Computed values

Sc4GaS5 [R-3m]
functional: DFT-r2SCAN
compression modulus: 73 GPa

Ba2NF [R-3m]
functional: r2SCAN+rVV10
rigidity modulus: 27 GPa
modulus of elasticity: 69 GPa

FrLi3Al8Sb4Te8 [I-4m2], (001) face
functional: r2SCAN+rVV10
depth of the conduction band minimum below the vacuum level in semilocal DFT: 0.14 eV
ionization energy (IE) calculated with a semilocal XC functional: 1.75 eV

Lu2BeSiO6 [P21/c]
functional: DFT-HSE06
calculated minimum direct band gap: 8.06 eV

PaFeSn [F-43m]
functional: DFT-r2SCAN
density: 10.25 g cm⁻³
decomposition energy ΔEd (compound minus competing phases): 195 meV/atom
cohesive energy: 4.81 eV atom⁻¹
density of states at the Fermi energy: 0.52 per eV per atom

Be2Ge2AsP3 [C2]
functional: DFT-HSE06
calculated minimum direct band gap: 1.80 eV
bandgap calculated with spin–orbit coupling (SOC): 1.41 eV
density: 3.83 g cm⁻³
decomposition energy ΔEd (compound minus competing phases): 4 meV/atom

NdAl3C3 [R3m], (10-14) face
functional: r2SCAN+rVV10
remark: may be polar
surface energy: 1.66 J/m^2

La3Al2Se7 [P3], selenium vacancy (VSe)
functional: the study of a defect (r2SCAN+rVV10, against HSE06's band edges)
mid-gap defect formation energy in the most favourable chemical-potential limit: 1.26 eV

Sr4CeO6 [R-3c]
functional: DFT-r2SCAN
density: 5.27 g cm⁻³
decomposition energy ΔEd (compound minus competing phases): 119 meV/atom
cohesive energy: 5.65 eV atom⁻¹

Mg38GeO40 [Cmmm]
functional: DFT-HSE06
calculated bandgap energy: 5.66 eV

alpha-tungsten monoboride, (112) face
functional: DFT-PBEsol
surface energy: 2.71 J/m^2

KNb2O5 [C2/m]
functional: DFT-r2SCAN
density: 4.73 g cm⁻³
decomposition energy ΔEd (compound minus competing phases): 61 meV/atom
cohesive energy: 6.21 eV atom⁻¹
density of states at the Fermi energy: 0.08 per eV per atom